The B_{Si}-H_{i} associate in HfSiO4 (space group I4_1/amd) (charge -1, spin 1/2, about C1 symmetry, nucleus: H with 1 O at 0.97 Å, part of the defect, 2.1 Å from the atom with the most spin) was studied in HSE06 (remark: this charge is never the stable one), where its eigenvalue of A(¹H) closest to zero equals -1.98 MHz, its intermediate-magnitude principal value of the ¹H hyperfine tensor equals -2.96 MHz and its largest-magnitude eigenvalue of A(¹H) equals 4.89 MHz.
The Ca_{Ga}-H_{i} associate in wurtzite GaN (space group P6_3mc) (charge +1, spin 1/2, about C1 symmetry, nucleus: H with 1 N at 1.02 Å, part of the defect, 4.76 Å from the atom with the most spin) was studied in HSE06, where its eigenvalue of A(¹H) closest to zero equals -0.28 MHz, its intermediate-magnitude principal value of the ¹H hyperfine tensor equals -0.38 MHz and its largest-magnitude eigenvalue of A(¹H) equals 1.69 MHz.
O on N's site next to interstitial H in h-BN (space group P63/mmc) (at the measured lattice, charge +1, spin 1/2, about Cs symmetry, nucleus: H with 1 B at 1.35 Å, part of the defect and with the most spin) was studied in HSE06, where its eigenvalue of A(¹H) closest to zero equals 734 MHz, its intermediate-magnitude principal value of the ¹H hyperfine tensor equals 736 MHz and its largest-magnitude eigenvalue of A(¹H) equals 775 MHz.
The Ti_{Hf}-H_{i} associate in ordered Hf0.5Zr0.5O2 (space group Pc) (polar orthorhombic phase, Hf and Zr in alternate (001) planes, charge -3, spin 1, about C1 symmetry, nucleus: H with 1 Hf at 1.97 Å, 1 Zr at 1.97 Å and 2 O at 2.15 to 2.17 Å, part of the defect, 2.64 Å from the atom with the most spin) was studied in HSE06, where its eigenvalue of A(¹H) closest to zero equals -5.23 MHz, its intermediate-magnitude principal value of the ¹H hyperfine tensor equals -5.47 MHz and its largest-magnitude eigenvalue of A(¹H) equals 7.07 MHz.